cubic ScHfMo4 (F-43m), under an applied pressure of 10 GPa by r2SCAN+SOC → volume 17.1 Å³/atom
β-Sb2O3 by r2SCAN+D3(BJ) → mean electronic relative permittivity 4.777, long-wavelength refractive index (mean over directions) 2.186; vs experimental value: refractive index 2.35 (valentinite, at 589 nm, anisotropic crystal)
Ti2NbSe6 (R-3) by LDA (VWN) → calculated band gap 0.00 eV
Hf2TiAl (Fm-3m) by DFT (PBEsol) → bulk modulus 112 GPa
monoclinic Tl4ICl3 (Cm) by DD-RSH-CAM → calculated band gap 3.16 eV
Ba2Zn3Si (P-6m2) by r2SCAN meta-GGA (remark: doubtful) → resistivity times mean free path, ρλ (along c) 59.40 10⁻¹⁶ Ω m²
rhombohedral Mg2Sc2Ag3 (R-3m) by r2SCAN meta-GGA → energy of formation -0.17 eV/atom
orthorhombic Rb2PtSe2 (Immm), ε_biax = +3.6% in the (100) plane, all other strains zero by SOGGA → lowest optical phonon at the zone centre (negative if imaginary) 44.52 cm⁻¹